First-principles data

## AlN, Sc_Al-Zr_Al complex, charge -1, spin 1, about Cs symmetry, nucleus: Al with 4 N at 1.80 to 1.91 Å, 3.2 Å from the atom with the most spin, mean of 2 alike
PBEsol on HSE06 geometries results
²⁷Al quadrupolar coupling constant: -4.16 MHz
integrated spin magnetization in the atom's Voronoi volume: 0.015 electrons